RPBE//r²SCAN+rVV10 gives the etch step *TaOF2 + *F → TaOF3(g) (the Ta is an adatom, and takes F from the terrace) on Ta(110) with 7.3 F/nm² on the terrace (1.23 nm² supercell) (remark: not checked against measurements) an energy change of reaction through to fully separated products of 1.55 eV, a surface reaction energy before product desorption of 0.52 eV, a desorption energy of the volatile product of 1.03 eV, a reaction energy to the adsorbed product in its most stable configuration found of 0.01 eV and a product desorption energy from the most stable adsorption geometry found of 1.55 eV. rev-vdW-DF2 predicts that the reaction CO2* → CO* + O* on Al/Ru-terminated RuAl(110) (remark: not checked against measurements) has a reaction energy with each species adsorbed separately of -1.62 eV. RPBE//rev-vdW-DF2 gives the reaction HCOOH* → CHOH* + O* on Ru(10-15) precovered with 1.8 (Cp) per nm² (1.69 nm² cell) (remark: not checked against measurements) a reaction energy with each species adsorbed separately of -0.76 eV. r²SCAN+rVV10 predicts that the reaction OH* → O* + H* (ligand's decomposition on a metal; following H2O → OH* + H) on bare Pt(111) (1.07 nm² cell) (remark: not checked against measurements; its electronic state is in doubt) has a reaction energy of 0.22 eV and a reaction energy for forming the product at the most favorable site found of -0.04 eV. optB88-vdW//rev-vdW-DF2 gives AlClI3(ads) → AlClI2(ads) + I(ads) on Al/Cu-terminated η2-CuAl(001) in the b < c < a axis setting (remark: this method puts whole depositions too far uphill) a reaction energy with each species adsorbed separately of -0.20 eV. rev-vdW-DF2 gives the reaction Co(tmeda)Cl2* + Si* → Co(tmeda)Cl* + SiCl* on Co/Si-terminated CoSi2(110) (tmeda: tetramethylethylenediamine) (remark: this method puts whole depositions too far uphill) a reaction energy with each species adsorbed separately of -1.08 eV. rev-vdW-DF2 predicts that Hf(CH3)2* dissociation into Hf(CH3)* and CH3* on the Hf/N-terminated HfN(100) surface (remark: this method puts whole depositions too far uphill) has a reaction energy with each species adsorbed separately of 0.91 eV. RPBE//rev-vdW-DF2 gives the ligand-dissociation step Rh(cyclo[CH2CH2CHCHCH2CHCHCH])* ⟶ Rh* + cyclo[CH2CH2CHCHCH2CHCHCH]* at the Rh(100) surface (remark: this method puts whole depositions too far uphill) a reaction energy with each species adsorbed separately of -0.02 eV. optB88-vdW//rev-vdW-DF2 predicts that CCHCHCHC* → CHCHC* + CHC* on aluminum-terminated D0₂₃-phase ZrAl3(110) (remark: not checked against measurements) has a reaction energy with each species adsorbed separately of 0.36 eV. HSE06-D3(BJ)//r²SCAN+rVV10 gives the ligand transfer F* + Hacac → acac* + HF, which hands acac to a top Sn atom (originally bonded to 5 O and 1 F) on fluorinated rutile SnO2(110) slab with 9.3 surface F per nm² (1.29 nm² supercell) (remark: not checked against measurements; its electronic state is in doubt; sensitive to the slab's thickness; the product has a lower form) a reaction energy at infinite separation of both reactants and products of 0.62 eV. optB88-vdW//rev-vdW-DF2 gives the reaction SiFCH3* → CH3* + SiF* on Si-terminated HfSi(210) (axes b < c < a) (remark: not checked against measurements) a reaction energy with each species adsorbed separately of 0.93 eV. PBE0-D3(BJ) on r²SCAN+rVV10 geometries gives the reaction P=O + HCl → P(Cl)-OH of one molecule with one P=O bond in Si28B6P4O75 glass (a borophosphosilicate with Si, B and P in the atomic proportions 14:3:2) (at one representative 1.45 Å bond, attacked P with P–O bond lengths of 1.45, 1.56, 1.56 and 1.58 Å, double-bonded O bound to 1 P) (remark: the same calculation in r2SCAN+rVV10 missed its lab check on reaction energies; the glass is a bond-switching model; includes a lasting rearrangement of the glass) a ΔE_rxn (vs. free molecule + empty glass, negative = favourable) of 0.64 eV. RPBE//rev-vdW-DF2 predicts that MoOCl4* → MoCl4* + O* on Mo(110) precovered with 10.7 CO/nm² (supercell area of 1.12 nm²) (remark: this method puts whole depositions too far uphill; a pose with a barely broken bond is lower; an adsorbed state may be short-lived; it may split as it lands; a ligand has nearly left the adsorbed molecule) has a reaction energy with each species adsorbed separately of 0.66 eV. HSE06-D3(BJ)//r²SCAN+rVV10 gives the etch step (*GeF)(*Si)2SiF + H(g) → (*Si)2SiHF + *GeF• (H• breaking the Si-Ge dimer bond, from the Si side) on F/Si0.5Ge0.5(100)-(2×1) at a coverage of one F on each dimer atom (at a site with one Si that starts bonded to F at 1.60, Si at 2.35, Si at 2.36 and Ge at 2.47 Å, whose 2.47 Å bond breaks, 1.22 nm² cell) (remark: not checked against measurements; one random arrangement of the alloy) an energy of the product state with respect to the non-interacting reactants of -1.76 eV. rev-vdW-DF2 predicts that the reaction Al(CH3)2(Cp)* → Al(CH3)(Cp)* + CH3* on Al-terminated Ni2Al3(10-11) (remark: this method puts whole depositions too far uphill; an adsorbate's ring lies on the surface, and has nearly left its metal) has a reaction energy with each species adsorbed separately of -0.13 eV. HSE06-D3(BJ)//r²SCAN+rVV10 predicts that the etch step (*Si)Ge(OH)3 + H(g) → *Si• + GeH(OH)3(g) (H• breaking the last Ge-Si back bond, from the Ge side) on Si(111), with one H on each top Si atom (1.15 nm² cell) (remark: not checked against measurements) has an energy of reaction for infinitely separated reactants and products of -0.52 eV, a reaction energy from separated reactants to adsorbed products of -0.92 eV and a desorption energy E_des of the volatile product of 0.40 eV. r²SCAN+rVV10//rev-vdW-DF2 predicts that the CH3OH* → CH2OH* + H* step on iridium(111) carrying 2.5 preadsorbed N,N'-dimethylacetamidinate (Me-amd) ligands per nm² (1.61 nm² cell, Me-amd: N,N'-dimethylacetamidinate) (remark: not checked against measurements) has a reaction energy with each species adsorbed separately of -0.26 eV. r²SCAN+rVV10//rev-vdW-DF2 predicts that the reaction Ni(CH3)Cl* → NiCl* + CH3* on Ni(111) (remark: this method puts whole depositions too far uphill) has a reaction energy with each species adsorbed separately of 0.05 eV. RPBE//rev-vdW-DF2 gives the reaction TiCl* + H* → Ti* + HCl* on Si/Ti-terminated Ti5Si3(0001) (remark: this method puts whole depositions too far uphill; the program warned about an electronic state) a reaction energy with each species adsorbed separately of 3.13 eV. rev-vdW-DF2//r²SCAN+rVV10 predicts that the etch step (*Ge)GeBr3 + HBr(g) → *GeH + GeBr4(g) (HBr breaking the last Ge-Ge back bond; once the site has reacted with 2 HBr) on (100) germanium with a 2×1 dimer reconstruction and every dimer atom singly Br-terminated (cell area 1.28 nm²) (remark: not checked against measurements; includes the strain of a crowded layer; may include the relief of strain in an etched pit) has an energy of reaction for infinitely separated reactants and products of -0.78 eV, a reaction energy from separated reactants to adsorbed products of -1.22 eV and a desorption energy E_des of the volatile product of 0.45 eV. HSE06-D3(BJ)//r²SCAN+rVV10 predicts that the reaction Cl* + H* → HCl(g) (recombinative desorption) at the two atoms of one dimer (Si-Cl and Si-H) on 3C-SiC(001)-2×1, otherwise covered with H (1.52 nm² supercell) (remark: not checked against measurements) has a net reaction energy to the desorbed, separated products of 4.10 eV. rev-vdW-DF2 gives the reaction SiH2Cl2* → SiHCl2* + H* on Si-terminated PtSi(011) (axes b < a < c) precovered with 3.8 CH2CHCH2 per nm² (supercell area of 1.58 nm²) (remark: not checked against measurements) a reaction energy with each species adsorbed separately of -0.57 eV. PBE0-D3(BJ) on r²SCAN+rVV10 geometries gives the reaction Si-O + HCl → Si-Cl + H-O of one molecule with one Si-O bond in amorphous La2Si2O7 (at one 1.63 Å bond picked for a low product, with the attacked Si bonded to 4 O, and the leaving O to 1 Si and 3 La at angles of 86°, 89° and 155° to the bond) (remark: the same calculation in r2SCAN+rVV10 missed its lab check on reaction energies; a learned potential made the glass; other bonds change too; the search is unsure in glasses with a metal; the molecule falls apart with no barrier; includes a lasting rearrangement of the glass) a ΔE_rxn (vs. free molecule + empty glass, negative = favourable) of -0.09 eV. RPBE//rev-vdW-DF2 gives the surface reaction SiF2I_ads → SiF2_ads + I_ads on tetragonal MoSi2(110) terminated by both Mo and Si atoms (remark: not checked against measurements) a reaction energy with each species adsorbed separately of 0.10 eV.